Calculated properties

formula  symmetry  case  theory  result  measured
trigonal As2Se3  P-3m1  at 2 GPa  r²SCAN+D3(BJ)  lowest zone-centre optic mode frequency (negative when imaginary) 70.46 cm-1  -
hexagonal diamond Si  P63/mmc  (0001) biaxial strain, ε = +0.75%  DFT-r2SCAN  lowest zone-centre optic mode frequency (negative when imaginary) 110.3 cm-1; Tr(κ_L)/3 at 300 K 124.0 W/mK; lattice thermal conductivity κ_⊥ (normal to c) at 300 K 129.2 W/mK; c-axis lattice thermal conductivity at 300 K 113.8 W/mK; lattice thermal conductivity (κ_xx + κ_yy + κ_zz)/3 at 300 K with one isotope per element 132.1 W/mK  unstrained Si (Fd-3m): thermal conductivity 149 W/(m K) (from heat flux at 100 K/cm gradient), thermal conductivity 150 W/(m K) (bulk); unstrained Si (diamond, Fd-3m): thermal conductivity 149 W/(m K) (298 K)